Simulation summary

Crystal, Space group, Method, Result
SrAlGe, P63/mmc, DFT-r2SCAN, mean Bader effective charge QB of Sr 1.33 e; mean Bader effective charge QB of Al 0.99 e; mean Bader effective charge QB of Ge -2.32 e
BaMg2ZnSi, I4mm, DFT-r2SCAN, elastic constant C11 90.0 GPa; elastic constant C12 20.5 GPa; elastic constant C13 27.5 GPa; elastic constant C33 74.1 GPa; elastic constant C44 40.0 GPa; elastic constant C66 33.4 GPa